First-principles data

La2Pt6Al in R-3m was studied in DFT-r2SCAN, where its modulus of rigidity (G) equals 38 GPa and its Young's modulus (Y) equals 105 GPa.